DFT results

Within harmonic transition-state theory on RPBE//rev-vdW-DF2, the reaction AlH2(Me-amd)* → AlH(Me-amd)* + H* on Al/Ni-terminated NiAl(110) (Me-amd: N,N'-dimethylacetamidinate) is found to have a log10 of the forward rate constant in s⁻¹ at 200 °C of 12.3, a log10 of the forward rate constant in s⁻¹ at 300 °C of 12.4, a log10 of the forward rate constant in s⁻¹ at 400 °C of 12.5, a log10 of the backward rate constant in site⁻¹ s⁻¹ at 300 °C and unit coverages of 11.2 and a log10 of the fraction of gas-phase collisions with the surface that lead to reaction at 300 °C of 0.0. the reaction RuCl* → Ru* + Cl* on Ru(0001) precovered with 11.8 O per nm² (1.02 nm² cell) was studied in harmonic transition-state theory on r2SCAN+rVV10//rev-vdW-DF2 (remark: the same calculation in rev-vdW-DF2 missed its lab check on clean surfaces' barriers; the layer rearranges into a higher form than its reference, and a lower one may exist; no saddle, and the path may rise further), where its log10 of the forward rate constant in s⁻¹ at 200 °C equals 8.3, its log10 of the forward rate constant in s⁻¹ at 300 °C equals 9.0, its log10 of the forward rate constant in s⁻¹ at 400 °C equals 9.5 and its log10 of the backward rate constant in site⁻¹ s⁻¹ at 300 °C and unit coverages equals 13.0. the reaction Mo(PF2)(PF3)3* → Mo(PF3)3* + PF2* on Mo(110) was studied in harmonic transition-state theory on optB88-vdW//rev-vdW-DF2 (remark: the same calculation in rev-vdW-DF2 missed its lab check on barriers), where its log10 of the forward rate constant in s⁻¹ at 200 °C equals 6.1, its log10 of the forward rate constant in s⁻¹ at 300 °C equals 7.3, its log10 of the forward rate constant in s⁻¹ at 400 °C equals 8.1 and its log10 of the backward rate constant in site⁻¹ s⁻¹ at 300 °C and unit coverages equals 3.5. Within harmonic transition-state theory on optB88-vdW//rev-vdW-DF2, the reaction SiH* → H* + Si* on Cu(111) (remark: the same calculation in rev-vdW-DF2 missed its lab check on barriers) is found to have a log10 of the forward rate constant in s⁻¹ at 200 °C of 8.5, a log10 of the forward rate constant in s⁻¹ at 300 °C of 9.3, a log10 of the forward rate constant in s⁻¹ at 400 °C of 9.9 and a log10 of the backward rate constant in site⁻¹ s⁻¹ at 300 °C and unit coverages of 11.4. Within harmonic transition-state theory on rev-vdW-DF2, F atom transfer from adsorbed AlClF$_2$ to the Al-terminated Al$_3$Ta(110) surface, leaving AlClF* (remark: this method missed its lab check on barriers) is found to have a log10 of the forward rate constant in s⁻¹ at 200 °C of 5.1, a log10 of the forward rate constant in s⁻¹ at 300 °C of 6.6, a log10 of the forward rate constant in s⁻¹ at 400 °C of 7.6, a log10 of the backward rate constant in site⁻¹ s⁻¹ at 300 °C and unit coverages of 13.0 and a log10 of the fraction of gas-phase collisions with the surface that lead to reaction at 300 °C of 0.0. the loss of one H atom from adsorbed NHN to the W(110) surface, leaving N$_2$* and H* was studied in harmonic transition-state theory on RPBE//rev-vdW-DF2, where its log10 of the forward rate constant in s⁻¹ at 200 °C equals 2.3, its log10 of the forward rate constant in s⁻¹ at 300 °C equals 4.3, its log10 of the forward rate constant in s⁻¹ at 400 °C equals 5.6 and its log10 of the backward rate constant in site⁻¹ s⁻¹ at 300 °C and unit coverages equals -0.6. Within harmonic transition-state theory on optB88-vdW//rev-vdW-DF2, the reaction I2* → 2 I* on Si-terminated IrSi(011) (axes b < a < c) (remark: the same calculation in rev-vdW-DF2 missed its lab check on barriers; the saddle is mainly another motion than the bond's breaking) is found to have a log10 of the forward rate constant in s⁻¹ at 200 °C of 12.2, a log10 of the forward rate constant in s⁻¹ at 300 °C of 12.2, a log10 of the forward rate constant in s⁻¹ at 400 °C of 12.2, a log10 of the backward rate constant in site⁻¹ s⁻¹ at 300 °C and unit coverages of -3.7 and a log10 of the fraction of gas-phase collisions with the surface that lead to reaction at 300 °C of 0.0. Within harmonic transition-state theory on r2SCAN+rVV10//rev-vdW-DF2, the elementary step CH$_3$CNCH$_3$* → CH$_3$NCCH$_2$* + H* on the Ru/Si-terminated (110) surface of RuSi in the CsCl structure type (remark: the same calculation in rev-vdW-DF2 missed its lab check on barriers) is found to have a log10 of the forward rate constant in s⁻¹ at 200 °C of 3.3, a log10 of the forward rate constant in s⁻¹ at 300 °C of 4.6, a log10 of the forward rate constant in s⁻¹ at 400 °C of 5.6 and a log10 of the backward rate constant in site⁻¹ s⁻¹ at 300 °C and unit coverages of 8.4.